DFT results

LiMgZnBeScSe5 [Pm] was studied in r²SCAN, where its density equals 4.41 g/cm³, its energy above competing phases equals 51 meV/atom and its cohesive energy equals 3.86 eV/atom.
Within HSE, In3SbSe3 [Pm] is found to have a theoretical band gap of 0.95 eV.
AgInS3SeSn [No. 46] was studied in r²SCAN, where its magnetic moment equals 0.00 μB/atom.
Within r²SCAN, DyNaO2 [No. 166] is found to have a formation energy of -3.07 eV/atom.
The (21-34) facet of Bi3InO6 [No. 148] was studied in band alignment in G0W0 (on r2SCAN's bands) (remark: a learned potential puts a cut that couldn't be used 0.16 J/m² lower), where its ionisation energy by G0W0 at the most stable face equals 5.94 eV and its electron affinity by G0W0 equals 2.36 eV.
AgBO2 [No. 9] was studied in r2SCANh, where its theoretical least direct gap equals 2.52 eV, its theoretical band gap with spin-orbit coupling equals 2.44 eV, its density equals 4.30 g/cm³ and its energy above competing phases equals 65 meV/atom.
F12GaLiMg4 [No. 109] was studied in r²SCAN, where its bulk modulus equals 94 GPa.
NaAlS2 [R-3m] was studied in r2SCAN+rVV10, without spin-orbit coupling, averaged at 300 K, over all directions, where its mean hole mass equals 1.17 mₑ.
PtRhSbTe3 [No. 4] was studied in r2SCAN+rVV10, where its formation energy equals -0.42 eV/atom.
Within r²SCAN, the (101) facet of BiCaO5P [No. 14] is found to have a surface energy of 0.67 J/m2.
C4Hg4Zr5 [No. 164] was studied in r²SCAN, where its density equals 9.72 g/cm³, its energy above competing phases equals 15 meV/atom, its cohesive energy equals 5.35 eV/atom and its states at Fermi level equals 0.36 per eV per atom.
Within r2SCAN+rVV10, BaLa8 [P-3] is found to have a volume of 39.9 Å³/atom.
The (211) facet of AsCu3S4 [No. 215] was studied in r2SCAN+rVV10, where its surface energy equals 0.09 J/m2.
Within r²SCAN, Ca3P2 [No. 12] is found to have a magnetic moment of 0.00 μB/atom.
Within derived from HSE06, and from the study of doping limits (r2SCAN, against HSE06's band edges), chalcopyrite InLiSe2 is found to have a span between the two doping limits of 2.18 eV.
Cs4TeO5 [C2] was studied in r²SCAN, where its bulk modulus equals 26 GPa.
Sr13La2Cu2Pd2Ti6O35 [Cm] was studied in HSE, where its theoretical band gap equals 2.25 eV.
CoMn4Pb2 [No. 140] was studied in r²SCAN, where its volume equals 18.9 Å³/atom.
Within r2SCAN+U, β-Mg2O7P2 [No. 12] (no spin) is found to have a theoretical band gap of 6.33 eV.
InO2Ta [No. 194] was studied in r2SCAN+rVV10, where its magnetic moment equals 0.00 μB/atom.
Within r2SCAN+rVV10, Al3As5CdSn [No. 4] is found to have a volume of 24.6 Å³/atom.
Y4C3 [I-43d] was studied in HSE, where its theoretical least direct gap equals 1.08 eV and its theoretical band gap with spin-orbit coupling equals 1.07 eV.
X2-type Dy2O5Si was studied in r²SCAN, where its bulk modulus equals 117 GPa.
AsNiSc2 [No. 26] was studied in r²SCAN, where its shear modulus equals 61 GPa and its Young's modulus equals 154 GPa.
AgSe2Ta4 [No. 139] was studied in r2SCAN+rVV10, where its formation energy equals -0.32 eV/atom.
The (11-21) facet of ReV2 [No. 164] was studied in r²SCAN, where its work function equals 4.07 eV.
Within r2SCAN+D4, I7Sc6TaTe7 [No. 147] (remark: the magnetic order is undecided) is found to have a magnetic moment of 0.00 μB/atom.
Within RPA on RPBE's orbitals, for r2SCAN's lowest face, rock-salt TaC [Fm-3m] is found to have a surface energy by the RPA of 2.06 J/m².
Within HSE, AuBiO3 [No. 57] is found to have a theoretical band gap of 1.92 eV.
Within r2SCAN, against HSE06's band edges, the point defect H(i) in GeMg31O40Zn8 [No. 83] is found to have a defect's donor level, below the conduction-band bottom of 1.05 eV, a defect's acceptor level, above the valence-band top of 1.87 eV, a defect's deepest level, from the nearer band edge of 1.05 eV and a formation energy of interstitial H⁺ at the valence-band top of 1.22 eV.
Within r2SCAN+rVV10, CsNi25Sn5Te10 [No. 83] is found to have a density of 6.85 g/cm³, an energy above competing phases of 24 meV/atom, a cohesive energy of 4.27 eV/atom and a states at Fermi level of 0.49 per eV per atom.
Within r²SCAN, Co2Ga2Sc3Zr [No. 224] is found to have a magnetic moment of 0.27 μB/atom.